DFT results

- Ni5GaSe2, neutral Se-on-Ga antisite in a sheet, 32-atom cell, from the pure elements: PET-OMAD-S (machine-learned potential) formation energy E_f 1.52 eV
- K₂LaReN₄ (potassium lanthanum rhenium nitride) (space group I4̄, tetragonal), (1 0 0) surface, 15.2 Å thick layer: r²SCAN+SOC valence band maximum below the vacuum level 3.68 eV
- eta-Mn3N2 (space group I4/mmm), (110) surface, 5.9 Å film: DFT-r2SCAN (remark: not the ground state) E_vac − E_F 3.57 eV
- KAlTi₂O₆ (potassium aluminum titanium oxide) (space group C2/c, monoclinic), (1 0 0) surface, 8.4 Å thick layer: MACE-MPA-0 (machine-learned potential) specific surface energy 1.08 J/m^2
- HfZr₃Mo₂Si₄ (hafnium zirconium molybdenum silicide) (space group Amm2, orthorhombic): PET-MAD-S 1.6 (machine-learned potential) incompressibility 160 GPa
- L12 Ni3Fe (space group Pm-3m): PBEsol+DMFT maximum PM-phase persistent d-shell moment 2.525 Bohr magnetons, highest instantaneous on-site magnetic moment of the d electrons 2.748 Bohr magnetons
- PdAu₃Al₄ intermetallic (space group Cc, monoclinic): PET-OMat-S (machine-learned potential) shear modulus (VRH average) 39.80 GPa, E_VRH 106.4 GPa, highest zone-center phonon frequency of the computed cell 333.9 cm^-1, Poisson's ratio (Hill) 0.337, aggregate compressional wave velocity V_P 4.066 km s⁻¹, S-wave velocity of the polycrystalline material 2.015 km s⁻¹
- Ca₂IrAgC (calcium iridium silver carbide) (space group P4/mmm, tetragonal), neutral xenon at an interstitial site, periodic cell with 30 atoms: DFT-HSE06 mean density of states in a window of roughly ±0.4 eV centred on E_F 0.266 states/eV per atom
- Mg₅Ga₄Al₄ intermetallic (space group I4/m, tetragonal), (1 0 0) surface, 7.7 Å thick layer: DFT-HSE06 E_vac − E_F 3.79 eV
- MoPt₆Ni₅ intermetallic, (001) thin film, film thickness ca. 11 Å, Miller indices {110} in the underlying tetragonal lattice, Pd substitution at the outermost Ni positions: DFT (LDA) E_vac − E_F 5.49 eV
- Li₈PtO₆ (lithium platinum oxide) (space group R3̄, rhombohedral), nitrogen-for-oxygen substitution, x_N = 4.17%: DFT-PBEsol (remark: doubtful: the cell isn't fully relaxed) total spin moment per cell 1 Bohr magnetons, maximum atom-resolved spin moment 0.484 Bohr magnetons
- Sc8FeCu2 (space group C2/m): vdW-DF2 mean density of states in a window of roughly ±0.4 eV centred on E_F 0.920 states/eV per atom
- BaCrS2 (space group P4/nmm), (001) surface, 9.0 Å film: TASK mean density of states in a window of roughly ±0.2 eV centred on E_F 0.100 states/eV per atom, electron spin polarization in an energy window around E_F 100 %, maximum atom-resolved spin moment 3.836 Bohr magnetons
- Ir₂Mg₄GeSi (112̄0) surface (space group P6̄m2, hexagonal), 6.3 Å thick layer: DFT-r2SCAN specific surface energy 1.36 J/m^2
- TiCuB (titanium copper boride) (space group Cmcm, orthorhombic), (0 0 1) surface, 4.5 Å thick layer: DFT-PBEsol computed energy band gap 0.00 eV
- MgCuP (magnesium copper phosphide) (space group P6₃mc, hexagonal), (112̄0) surface, 5.9 Å thick layer: DFT-HSE06 (remark: doubtful: the cells may differ in a second way, such as a distortion that only some of them made, so their differences needn't come from the stated change) valence band maximum below the vacuum level 5.16 eV
- Co₂B (cobalt boride) (space group I4/mmm, tetragonal): HISS computed energy band gap 0.00 eV [observed: Co2B (I4/mcm): band gap = 0 eV (a metal, no gap)]
- CaZrCu₂ intermetallic (space group P4/mmm, tetragonal), scandium-for-zirconium substitution, 1 of 8 replaced: DFT-r2SCAN ΔE_sub -0.48 eV
- ScPtAu intermetallic (space group I4mm, tetragonal), neutral gold-site vacancy, periodic cell with 27 atoms: DFT-PBEsol mean density of states in a window of roughly ±0.4 eV centred on E_F 0.495 states/eV per atom
- KAuTe (potassium gold telluride) (space group P6₃/mmc, hexagonal), lead-for-gold substitution, x_Pb = 5.56%: DFT-r2SCAN unit cell dimension a 4.739 Å, c-axis lattice parameter 9.805 Å, average of the 3 shortest interatomic distances from the doping site 3.033 Å, relative change in volume per atom 1.252 %
- ScSiTe3 (space group P-31m), sheet, 1 layer: N12 valence band maximum below the vacuum level 5.05 eV
- ZrHf₅N₄O₆ (space group Cm, monoclinic): DFT-HSE06 ΔH_f -2.82 eV/atom
- Pt₂In₃ intermetallic (space group P3̄m1, trigonal), scandium-for-platinum substitution, 1 of 12 replaced: mBEEF mean density of states in a window of roughly ±0.4 eV centred on E_F 0.284 states/eV per atom
- Sn₂GeSiO₈ (space group C2, monoclinic), antimony-for-tin substitution, 1 of 4 replaced: DFT-PBEsol unit cell dimension a 6.743 Å, cell parameter along the b axis 7.298 Å, c-axis lattice parameter 7.832 Å, average of the 4 shortest interatomic distances from the doping site 1.987 Å